InGaZnO$_{4}$ with an amorphous structure, O atom (of a hydroxyl; neighbours In at 2.05 Å (which has 5 O), In at 2.15 Å (6 O); H at 0.999 Å; 1.0 Å from the defect) at an O vacancy holding two H (charge +2; as one H on metal and a hydroxyl; the missing O was bonded to 3 In and 1 Zn; nearest metals Zn at 1.7 Å, In at 2.2 Å, In at 2.3 Å, In at 2.5 Å and Zn at 3.0 Å) | LAK on r2SCAN geometries (remark: such values missed their lab check; a learned potential made the glass) | ¹⁷O C_Q: 5.50 MHz | η (EFG): 0.52